First-principles data

| formula | space group | theory | birefringence (ne − no) |
|---|---|---|---|
| AuCu3I4 | #215 | DFT-PBEsol | 0.000 |
| Ge5SiN8 | R-3m | DFT-PBEsol | -0.020 |
| MgTiIrAl | F-43m | DFT-PBEsol | 0.000 |
| Be3MgSe4 | #215 | DFT (LDA) | 0.000 |